DFT results

- ThFeCl₆ (C2/c): r2SCAN+U+rVV10 theoretical smallest direct gap 3.13 eV, theoretical Eg^SOC 3.13 eV